{"compound": "amorphous SiO2 with 4.1 OH per nm²", "system": "reaction O-H* + SiH(NMe2)3 → O-SiH(NMe2)2* + HNMe2 (SiH(NMe2)3 = tris(dimethylamino)silane) at a full inhibitor layer of (dimethylamino)trimethylsilane (bound by SiMe3(NMe2) + H* → SiC3H9* + C2H7N; 2.8 per nm²), less one molecule per cell,, 1.45 nm² cell", "method": "optB88-vdW//r²SCAN+rVV10", "remark": "not checked against measurements; a higher saddle may lie on the way; an unconfirmed saddle; one patch of a glass that a learned potential made; the slab has a lower form", "E_TS relative to the separated reactants [eV]": -0.08, "activation barrier relative to the adsorbed state [eV]": 0.90, "shift of the transition-state energy by the inhibitor, inhibited less uninhibited surface, each at its best site [eV]": 0.75}
{"compound": "bare (0001) face of ruthenium", "system": "reaction Hf(OtBu)4 → Hf(OtBu)3* + OtBu* (Hf(OtBu)4 = tetrakis(tert-butoxo)hafnium) at a full inhibitor layer of (dimethylamino)trimethylsilane (bound by SiMe3(NMe2) → SiC5H14N* + ½ H2; 1.9 per nm²), less one molecule per cell,, simulation cell cross-section 1.57 nm²", "method": "r²SCAN+rVV10", "remark": "not checked against measurements; an unconfirmed saddle", "E_TS relative to the separated reactants [eV]": 0.00, "activation barrier relative to the adsorbed state [eV]": 1.24, "shift of the transition-state energy by the inhibitor, inhibited less uninhibited surface, each at its best site [eV]": 2.45}
{"compound": "amorphous Al2O3 with 7.2 OH per nm²", "system": "reaction O-H* + MoCl5 → O-MoCl4* + HCl at a full inhibitor layer of trichloro(propyl)silane (bound by Si(nPr)Cl3 + H* → SiC3H7Cl2* + HCl; 2.7 per nm²), less one molecule per cell,, 1.11 nm² cell", "method": "HSE06-D3(BJ)//r²SCAN+rVV10", "remark": "not checked against measurements; one patch of a glass that a learned potential made; the slab has a lower form", "E_TS relative to the separated reactants [eV]": -0.44, "activation barrier relative to the adsorbed state [eV]": 1.10, "shift of the transition-state energy by the inhibitor, inhibited less uninhibited surface, each at its best site [eV]": 1.00, "reaction energy from the separated reactants to the adsorbed products [eV]": -1.27, "net reaction energy with reactants and products at infinite separation [eV]": -1.27}
{"compound": "a-Si3N4 surface bearing 4.3 NH2 groups and 4.3 NH groups per nm²", "system": "reaction Mo(CO)6 → MoC6O6(NH2)* (in which the surface's Si-N bond parts, with what it took from the surface in brackets) at a full inhibitor layer of pivalic acid (bound by tBuCOOH + NH2* → C5H9O2* + NH3; 3.4 per nm²), less one molecule per cell,, simulation cell cross-section 1.16 nm²", "method": "HSE06-D3(BJ)//r²SCAN+rVV10", "remark": "not checked against measurements; its edge-sharing tetrahedra may be unusually reactive; one patch of a glass that a learned potential made; the slab has a lower form", "E_TS relative to the separated reactants [eV]": 1.89, "activation barrier relative to the adsorbed state [eV]": 2.55, "shift of the transition-state energy by the inhibitor, inhibited less uninhibited surface, each at its best site [eV]": 1.01, "reaction energy from the separated reactants to the adsorbed products [eV]": 0.56}